Calculated properties

Ba8AgAs5 (space group I-4), neutral Ag-on-As antisite defect (Ag_As) (site 1 of 2), 28-atom simulation cell, with respect to the elemental phases by vdW-DF-C09 (remark: doubtful: it includes the strain energy of another functional's geometry) => defect formation energy 3.1 eV
Sc3Au3Zn2Sn (space group Amm2) by r2SCAN => density 9.534 g/cm³, mean distance to the nearest neighbour 2.719 Å, mean distance from Sn to its 12 nearest neighbours 3.113 Å, mean distance from Zn to its 12 nearest neighbours 3.017 Å
Ga5Al3As8 (space group P-4m2), Bi substituting for As (next to 1 Al and 3 Ga), 1 in 32 by DD-RSH-CAM => calculated widest gap near the Fermi level 1.722 eV, calculated gap between filled and empty levels 1.722 eV
Zr2RuPd (space group P4/mmm), Ag replacing Ru (Ag_Ru), 1/8 substitution by PBEsol+DMFT => largest lasting moment of a d shell in the paramagnet 0.087 μB, largest instantaneous moment of a d shell 1.484 μB
La2Pt3AgSn4 (space group P-4m2), Ge substituting for Sn (site 2 of 3), 1 in 16 by HSE06 => density of states within about 0.4 eV of the Fermi level 0.354 states/eV per atom
La3Y2ScTe6 (space group C2/m), neutral Te vacancy (V_Te) (next to 3 La, 1 Sc and 2 Y), 36-atom simulation cell, with respect to the elemental phases by HSE06 (remark: doubtful: it includes the strain energy of another functional's geometry) => defect formation energy 4.0 eV
Ag6Cu5Al (space group Amm2), neutral Cu vacancy (next to 4 Ag and 8 Cu), 36-atom cell, from the pure elements by PBEsol => defect formation energy 0.8 eV
ordered W0.75Mo0.25N(010) (space group Pmn21), thickness t = 11.4 Å by PBEsol => surface energy 2.0 J/m²
LaRuAsO(100) (space group P4/nmm), thickness t = 8.2 Å by r2SCAN => surface energy 1.5 J/m²
Sc2Cu4AlGa5 (space group Cmmm) by PET-OMat-S (machine-learned potential) => volume 16 Å³ per atom
Hf3TiMo2C4N2 (space group C2) by r²SCAN+SOC (remark: doubtful: it includes the strain energy of another functional's geometry) => energy of formation -1.0 eV per atom
Ni6SnSe2(100) (space group I4mm), thickness t = 7.3 Å by PBEsol => surface energy 1.4 J/m²